First-principles data

When AlGa$_{2}$ScN$_{4}$ [No. 65] (fixed ScIn$_{2}$AlN$_{4}$ cell) is calculated with PET-OMAD-S (machine-learned potential) (remark: without LO-TO splitting), the top optical phonon is 543 cm-1.